Simulation summary

optB88-vdW//rev-vdW-DF2 gives Si-terminated HfSi(210) (lattice constants b < c < a) with adsorbed HfI2 (remark: the same calculation in rev-vdW-DF2 missed its lab check) a formation energy (against Hf(s), HI(g) and H2(g)) of -4.25 eV.
r2SCAN+rVV10 on r2SCAN geometries gives the recoil ejection of C from the surface of bare 4H-SiC(11-20) (outward normal impulse on an outermost carbon atom bound to the surface via 3 silicon neighbors, 1.07 nm² simulation cell at 0 K) (remark: not checked against measurements) a frozen-atom removal energy (to take neutral C far away with every atom frozen) of 9.29 eV.
harmonic transition-state theory on r2SCAN+rVV10//rev-vdW-DF2 predicts that the reaction Cu(acac)2* → Cu(acac)* + acac* on Al-terminated θ-CuAl2(001) precovered with 15.9 Al per nm² (1.83 nm² cell, acac: acetylacetonate) (remark: the same calculation in rev-vdW-DF2 missed its lab check on clean surfaces' barriers; a bond is so stretched that an adsorbate may be little more than its pieces; an adsorbed state may be short-lived; it may split as it lands; the saddle is mainly another motion than the bond's breaking; may be too fast, as any rise to the separated fragments isn't counted) has a log10 of the forward rate constant in s⁻¹ (200 °C) of 11.9, a log10 of the forward rate constant in s⁻¹ (300 °C) of 12.0 and a log10 of the forward rate constant in s⁻¹ (400 °C) of 12.1.
r2SCAN+rVV10 predicts that O2 incorporated substitutionally on the sulfur sublattice of a free-standing GaS monolayer has a most stable charge with Fermi level in mid gap of 0.00 e.
harmonic transition-state theory on RPBE//rev-vdW-DF2 gives the reaction IrO(Cp)* → Ir(Cp)* + O* on Ir(211) a log10 of the forward rate constant in s⁻¹ (200 °C) of 8.6, a log10 of the forward rate constant in s⁻¹ (300 °C) of 9.3, a log10 of the forward rate constant in s⁻¹ (400 °C) of 9.8 and a log10 of the backward rate constant in s⁻¹ (300 °C, per site at unit coverages) of 0.0.
r2SCAN ΔSCF on r2SCAN+rVV10 geometries predicts that a surface Ta atom (bonded to H and 10 Ta; level with the adsorbate-free surface's top heavy atom; one of 2 alike) beside reacted EtSH (split into C2H5S (on Ta) and H (on Ta)) on pristine tantalum (110) substrate (areal coverage of 0.81 per square nanometer) (remark: its lab check passed, but had no case like this; other products may be lower) has a core-level Ta 4f7/2 binding energy (from the Fermi level, calibrated to one measured line) of 22.04 eV, a core-level Ta 4f7/2 binding-energy shift (relative to the substrate's own line) of 0.47 eV, an initial-state part of the Ta 4f7/2 shift (relative to the substrate's own line) of 0.57 eV and a final-state (screening) part of the Ta 4f7/2 shift (relative to the substrate's own line) of -0.10 eV.
r²SCAN gives a Ga atom (bonded to 4 O; 3.79 Å from the defect) at an O vacancy (charge 0; the missing O was bonded to 3 Ga; nearest metals Ga at 1.5 Å, Ga at 1.8 Å, Ga at 2.1 Å, Ga at 3.2 Å and Ga at 3.5 Å) in amorphous In-Ga oxide (In:Ga = 1:5) (remark: such values missed their lab check; a learned potential made the glass; the sign means little, as η is near 1) a quadrupole coupling C_Q of ⁷¹Ga of 7.5 MHz and a field-gradient asymmetry η of 1.
PBE0-D3(BJ)//ωB97X-D3(BJ) gives the reaction SCl3(g) → SCl2(g) + Cl(g) (remark: not checked against measurements) a bond dissociation energy at 0 K of 0.96 eV.